VRu2Ir in Cmcm / r2SCAN meta-GGA / net spin moment 0.10 Bohr magnetons per atom
Cu2FeSc3O7 in R3m / HSE06 hybrid DFT / net spin moment 0.00 Bohr magnetons per atom
Mg17Mn3V5O25 in Cm / r²SCAN+U / net spin moment 0.00 Bohr magnetons per atom
Eu3Cu2Se4 in P-1 / r2SCAN meta-GGA (remark: the magnetic order is undecided) / net spin moment 2.26 Bohr magnetons per atom
TaCoSi2 in Pnma / r2SCAN meta-GGA (remark: the magnetic order is undecided) / net spin moment 0.09 Bohr magnetons per atom
Al2ZrN3 in P6_3mc / r2SCAN meta-GGA / net spin moment 0.00 Bohr magnetons per atom
La2FeAlO6 in R-3 / r²SCAN+U / net spin moment 0.00 Bohr magnetons per atom
VCr3Ni3 in P-6m2 / r2SCAN meta-GGA (remark: the magnetic order is undecided) / net spin moment 0.00 Bohr magnetons per atom
Sc2Te2Se in Fdd2 / r²SCAN+rVV10 / net spin moment 0.00 Bohr magnetons per atom
Cs2HgS2 in Pbam / r²SCAN+rVV10 / net spin moment 0.00 Bohr magnetons per atom
Na3CrF5 in Cm / r²SCAN+U / net spin moment 0.00 Bohr magnetons per atom
Ta3O4N in P6_3/m / r2SCAN meta-GGA / net spin moment 0.00 Bohr magnetons per atom